Simulation summary

Sn_3 cluster on a 1T-PtSe2 monolayer, lowest in energy among the flat-lying isomers by r²SCAN+rVV10 => min. d(Sn–Sn), intracluster 3.00 Å, d_min(Se_surf) 2.66 Å, total Bader charge of the cluster 0.54 e, cluster-projected net spin moment, Hirshfeld scheme 0.0 μ_B, binding energy of the cluster to the surface, relative to the free cluster in the same frozen geometry (positive if bound) 2.04 eV
adsorbed Sn cluster of size n = 4 on Ir(111), lowest-energy 3D or upright configuration by r²SCAN+rVV10 => min. d(Sn–Sn), intracluster 2.94 Å, d_min(Ir_surf) 2.56 Å, total Bader charge of the cluster 1.69 e, cluster-projected net spin moment, Hirshfeld scheme 0.0 μ_B, binding energy of the cluster to the surface, relative to the free cluster in the same frozen geometry (positive if bound) 9.97 eV
a 6-atom Sn cluster on bare CoSi2(111), ending in a Si-Co-Si trilayer, lowest heaped or upright form by r²SCAN+rVV10 => min. d(Sn–Sn), intracluster 2.85 Å, d_min(Co_surf) 2.51 Å, total Bader charge of the cluster 1.43 e, cluster-projected net spin moment, Hirshfeld scheme 0.0 μ_B, binding energy of the cluster to the surface, relative to the free cluster in the same frozen geometry (positive if bound) 11.90 eV
a 6-atom Sn cluster on Ag(111), lowest flat-lying form by r²SCAN+rVV10 => min. d(Sn–Sn), intracluster 2.97 Å, d_min(Ag_surf) 2.85 Å, total Bader charge of the cluster 0.98 e, cluster-projected net spin moment, Hirshfeld scheme 0.0 μ_B, binding energy of the cluster to the surface, relative to the free cluster in the same frozen geometry (positive if bound) 8.09 eV
Sn_2 on TiN(111):F, with F in all sites of the next N layer, lowest in energy among the flat-lying isomers by r²SCAN+rVV10 (remark: an idealized termination) => min. d(Sn–Sn), intracluster 2.76 Å, d_min(F_surf) 3.13 Å, total Bader charge of the cluster 0.12 e, cluster-projected net spin moment, Hirshfeld scheme 1.8 μ_B, binding energy of the cluster to the surface, relative to the free cluster in the same frozen geometry (positive if bound) 0.32 eV